compound & symmetry & method & remark & net magnetization [μB/atom] \\
\hline
Mg2PtSi & P63/mmc & r²SCAN & - & 0.0 \\
SrLaInO$_4$ & Pnma & r²SCAN & - & 0.0 \\
NaCu$_6$In$_6$ & Immm & r²SCAN & - & 0.0 \\
antifluorite dipotassium oxide & Fm-3m & r²SCAN & - & 0.0 \\
ZrZnAl$_2$ & P4/mmm & r²SCAN+rVV10 & - & 0.0 \\
Ru4Ir5 & I4/mmm & r²SCAN & - & 0.0 \\
CdIn$_2$SeS$_3$ & Imm2 & r²SCAN & - & 0.0 \\
ScTa2Al4 & I4/mmm & r²SCAN & - & 0.0 \\
AgB$_{26}$N$_{27}$ & Cm & r²SCAN+rVV10 & - & 0.0 \\
manganese metasilicate clinopyroxene & - & r²SCAN+U & - & 0.0 \\
HoPtIn & P-62m & GGA-PBEsol & 4f moments left out & 0.0 \\
V3W5 & P4/mmm & r²SCAN & - & 0.0 \\
Pb$_{15}$RuTe$_{24}$ & P1 & r²SCAN+rVV10 & - & 0.0 \\
magnesium selenate & Cmcm & r²SCAN+U+rVV10 & - & 0.0 \\
Sr$_8$Ca$_{15}$ScSb$_{16}$ & Cm & HSEsol & - & 0.0 \\
ErIrIn & P-62m & r²SCAN & 4f moments left out & 0.0 \\